First-principles data

Compound; Symmetry; System; Functional; Remark; Result
Co-Pt-Ni compound Co2PtNi; Pmmm; Zn dopant on a Pt site, doped with 25% zinc; DFT (PBE); -; "electronic density of states near the Fermi level (within about 0.4 eV) 1.154 states/eV per atom; spin polarization near the Fermi level -66.64 %; net spin magnetisation per cell 17.05 μ_B; maximum atom-resolved spin moment 1.730 μ_B"
Y-Pd compound Y3Pd4; R-3; Au dopant on a Pd site (site 2 of 3), doped with 6.25% gold; DFT (PBE); -; electronic density of states near the Fermi level (within about 0.4 eV) 0.541 states/eV per atom
LiMg2Pt; R-3m; Au substituting for Li, under +2% of biaxial strain in the (111) plane, 1 in 8; DFT (PBE); -; electronic density of states near the Fermi level (within about 0.4 eV) 0.348 states/eV per atom
ordered Si1.5Ge0.5C; Pmm2; -; AM05; -; electronic density of states near the Fermi level (within about 0.4 eV) 0.133 states/eV per atom
BaRu2P2 (barium ruthenium phosphide); I4/mmm; -; DFT (PBE); -; electronic density of states near the Fermi level (within about 0.4 eV) 0.340 states/eV per atom
Al2In2NSb3; Cmm2; -; rev-vdW-DF2; doubtful: this method may have relaxed the cell to another structure than the given one; electronic density of states near the Fermi level (within about 0.4 eV) 0.312 states/eV per atom
LaB6; Pm-3m; -; vdW-DF-cx; -; electronic density of states near the Fermi level (within about 0.4 eV) 0.132 states/eV per atom
Ti-Nb-Ru compound TiNbRu2; Fm-3m; Ag dopant on a Ru site, 1/16 substitution; DFT (PBE); doubtful; electronic density of states near the Fermi level (within about 0.4 eV) 0.831 states/eV per atom